According to DFT (r2SCAN), a substitutional Ir impurity at the Zr site in monoclinic ZrO2 (spin-polarized, total moment 1 μB at charge state 0 and 0 μB at charge state -1) (remark: such values missed their lab check) has a Franck–Condon relaxation energy in charge state 0 after a vertical transition from charge state -1 of 0.75 eV, a Huang-Rhys parameter for charge state 0, from the relaxed geometry of charge state -1 of 16, an effective phonon energy ħΩ in charge state 0, along the 0/-1 configuration coordinate of 38 meV, a Franck–Condon relaxation energy in charge state -1 after a vertical transition from charge state 0 of 0.76 eV, a Huang-Rhys parameter for charge state -1, from the relaxed geometry of charge state 0 of 16 and an effective phonon energy ħΩ in charge state -1, along the 0/-1 configuration coordinate of 37 meV.
At the ωB97M-V/SMD//B3LYP-D4 level, the aqueous etching reaction in which HF acts with H3PO4 to split the Si–N bond of Si(NHSiH3)(NH2)2-NHSiH3 (a model cluster for Si3N4) (1 M pre-complexed etchant, +3 explicit H2O, associative route) (remark: this method missed its lab check; probably overstates the barrier, as another protonated group would leave first; ωB97M-V's Si-N barriers are far below those from measured etch rates) shows a gas-phase electronic term ΔE‡_gas of the Gibbs energy of activation at 25 °C of 3.0 kJ/mol, a ΔΔG‡_solv (continuum model, 25 °C) of 36.3 kJ/mol, a contribution of the zero-point energy change to the free energy of activation at 25 °C of -5.7 kJ/mol, a thermal enthalpy term in the activation free energy at 25 °C of 3.1 kJ/mol and an entropy term (-TΔS) of the free energy barrier at 25 °C of -6.3 kJ/mol.
According to LAK on r2SCAN geometries, an O atom (bonded to 1 In and 2 Ga; 3.99 Å from the defect) (the higher in coupling of 2 such) at an O vacancy holding two H (charge 0; as two H on metals; the missing O was bonded to 3 Ga; nearest metals Ga at 1.9 Å, Ga at 2.3 Å, Ga at 2.4 Å, Ga at 2.9 Å and Ga at 3.0 Å) in amorphous In-Ga mixed oxide with a molar In-to-Ga ratio of 1:2 (remark: such values missed their lab check; a learned potential made the glass) has a ¹⁷O NMR quadrupolar coupling parameter C_Q of 5.40 MHz.
At the HSE06 on r2SCAN geometries level, a Ga atom (bonded to 4 O; to 5 O without the defect; 2.53 Å from the defect) at an O vacancy holding two H (charge +2; as one H on metal and a hydroxyl; the missing O was bonded to 3 Ga; nearest metals Ga at 1.6 Å, Ga at 2.6 Å, Ga at 3.0 Å, Ga at 3.3 Å and Ga at 3.3 Å) in amorphous Ga-Zn mixed oxide with a molar Ga-to-Zn ratio of 5:1 (remark: such values missed their lab check; a learned potential made the glass) shows a gallium-71 quadrupolar coupling C_Q of 17.1 MHz.
According to r2SCAN+rVV10, the Sb_6 cluster on a 1T-PtSe2 monolayer (most stable 3D or vertical isomer) has a d_min(Sb-Sb) in the cluster of 2.83 Å, a nearest-neighbour distance to surface Se of 3.28 Å, a Bader net charge on the supported cluster (positive = electron-deficient) of 0.21 e, a Hirshfeld net spin population N↑ − N↓ of the cluster of 0.0 μB and a cluster–support adhesion energy, E_adh (gas-phase cluster fixed in the adsorbed geometry as reference, positive for binding) of 1.09 eV.
At the HSE06 ΔSCF on r2SCAN geometries level, a Zn atom (with a share of the trapped electrons; neighbours O at 1.98, 2.08 and 2.16 Å; H at 2.02 Å; nearest metal Ga at 2.60 Å; 1.64 Å from the defect) at an O vacancy with one H 2.0 Å away (charge -1; as H on metal; the missing O was bonded to 2 Ga and 2 Zn; the metals nearest to the vacant site are Ga at 1.5 Å, Zn at 1.6 Å, Ga at 2.0 Å, Zn at 2.7 Å and Zn at 2.8 Å) in amorphous Ga-Zn mixed oxide with a molar Ga-to-Zn ratio of 2:1 (remark: not checked against measurements; a learned potential made the glass; metals trap two of the electrons; without the cell's charged background, about 0.2 eV higher per unit of positive charge) shows a zinc 2p core-level binding energy minus its mean value in the film without defects of -0.27 eV.
According to PBE0-D3(BJ)//ωB97X-D3(BJ), WCl4(NiPr2)⁻ formation by electron attachment to gas-phase WCl5(NiPr2) with loss of a neutral chlorine atom (remark: not checked against measurements) has a thermochemical threshold E_th(0 K) of -0.71 eV.
According to harmonic transition-state theory on r2SCAN+rVV10//rev-vdW-DF2, the reaction ZrCp2Cl* → ZrCp2* + Cl* on Al-terminated D023-ZrAl3(110) (remark: the same calculation in rev-vdW-DF2 missed its lab check on barriers; the barrier may be far too high, as the path may not begin at the reactant's lowest pose) has a log10(k_1/s⁻¹), forward step, T = 200 °C of 4.1, a log10(k_1/s⁻¹), forward step, T = 300 °C of 5.6, a log10(k_1/s⁻¹), forward step, T = 400 °C of 6.6 and a log10 of the reverse reaction rate per site in s⁻¹ at unit coverages and 300 °C of 5.5.
At the DFT (r2SCAN) level, an O atom (bonded to 2 In, 1 Ga and 1 Zn; 2.77 Å from the defect) at an O vacancy with one H 2.0 Å away (charge -1; as H on metal; the missing O was bonded to 3 In and 1 Ga; the metals nearest to the vacant site are Ga at 1.8 Å, In at 1.8 Å, In at 2.2 Å, In at 2.4 Å and Ga at 3.8 Å) in non-crystalline In–Ga–Zn oxide with [In]:[Ga]:[Zn] = 3:2:1 (remark: not checked against measurements; a learned potential made the glass; it may ionize in a larger cell; metals trap two of the electrons, and in HSE06 such forms are almost never as stable as charge +1; without the cell's charged background, about 0.2 eV higher per unit of positive charge; with the core hole its sign may differ) shows an initial-state O 1s binding energy relative to the average for oxygen in the defect-free film of -0.36 eV and an initial-state oxygen 1s core-electron binding energy minus that of the same atom without the defect of -0.06 eV.
At the r2SCAN with semicore states level, an O atom (bonded to 2 In and 1 Ga at 1.87 to 2.21 Å) in amorphous In-Ga mixed oxide with a molar In-to-Ga ratio of 2:1 (melt-quench model no. 4, without defects) (remark: such values missed their lab check; a learned potential made the glass) shows a ¹⁷O NMR quadrupolar coupling parameter C_Q of 2.99 MHz.
According to RPBE//rev-vdW-DF2, an adlayer of atomic Si on Al/Cu-terminated η2-CuAl(001) (axes b < c < a) (1.23 nm² cell) (remark: not checked against measurements; at best metastable in rev-vdW-DF2) has an average formation energy per adsorbate at a coverage of 16.2 nm⁻², relative to gas-phase SiH4 and H2 of 0.25 eV and an average formation energy per adsorbate at a coverage of 17.0 nm⁻², relative to gas-phase SiH4 and H2 of 0.27 eV.
According to PBEsol on HSE06 geometries, a substitutional Pt impurity at the Ga site in zincblende GaAs (charge 0, spin 3/2, about Td symmetry, nucleus: Pt with 4 As at 2.44 Å, part of the defect and with the most spin) (remark: transition-metal guests' couplings missed their lab check; the ground state is unsure; much of the isotropic part may be the PAW potential's error; the orbital term is left out, and may be large) has an isotropic hyperfine interaction a_iso with platinum-195 of -205 MHz.